## Ti2FeIr (Fm-3m), (110) slab, 6.4 Å thick
rMS-RPBEl results
remark: doubtful
density of states within about 0.2 eV of the Fermi level: 0.800 states/eV per atom
spin polarisation near the Fermi level: -12.75 %
largest spin moment on one atom: 1.581 μB

## ScTiCo2, (110) thin film, film thickness ~8 Å
r2SCAN results
remark: doubtful
density of states within about 0.2 eV of the Fermi level: 0.643 states/eV per atom
spin polarisation near the Fermi level: -17.22 %
largest spin moment on one atom: 1.079 μB

## Nb3Mo2Ru (Cmmm), (010) slab, 20.2 Å thick
PBEsol results
density of states within about 0.2 eV of the Fermi level: 0.715 states/eV per atom

## Ru4RhPt3 (P4mm), (110) slab, 3.8 Å thick
r2SCAN results
density of states within about 0.2 eV of the Fermi level: 1.500 states/eV per atom

## Ba2LaO3, (001) thin film, ca. 12 Å thick, in the ordered crystal's own setting, outermost Ba sites occupied by Ca
LDA results
density of states within about 0.2 eV of the Fermi level: 0.365 states/eV per atom

## Mg5Hf3 (P4/mmm), (110) surface, 8.8 Å film
r2SCAN results
density of states within about 0.2 eV of the Fermi level: 0.749 states/eV per atom

## Ta2NiGe (P21/m), (100) slab, 9.6 Å thick
r2SCAN+rVV10 results
density of states within about 0.2 eV of the Fermi level: 0.731 states/eV per atom

## Ni2AgCuIn2 (P3m1), (11-20) surface, 4.3 Å film
r2SCAN results
density of states within about 0.2 eV of the Fermi level: 0.688 states/eV per atom